Calculated properties

ordered Sc0.5Al0.5N (P4/nmm, no. 129), under 1.5 GPa pressure
functional: SOGGA
remark: doubtful: the gap is so narrow that the bands may be crossed or inverted
calculated VBM–CBM gap: 0.06 eV